First-principles data

A neutral Hf-on-S antisite (next to 3 Hf and 3 Sc) in C₂HfS₂Sc₃ (P3m1, No. 156) (supercell of 32 atoms) was studied in DFT-PBEsol, where its density of states N(E) averaged over approximately EF ± 0.4 eV equals 0.302 states/eV per atom.
Within DFT-r2SCAN, a neutral W-on-Pd antisite (site 4 of 5) in MnPd₁₄W (P4/mmm, No. 123) (supercell of 32 atoms) is found to have a density of states N(E) averaged over approximately EF ± 0.4 eV of 0.825 states/eV per atom, a spin polarization near the Fermi level of -0.82 %, a net spin magnetization integrated over the cell of 7.99 μB and a maximum site-projected spin moment of 4.138 μB.